formula, system, theory, calculated minimum vertical band gap [eV], strain energy [meV/atom], ⟨σ_∥⟩ (tension positive) [GPa]
wolframite-type InTaO4, -0.5% biaxial strain in the (001) plane, HSE12s, 5.944, 0.605, -1.645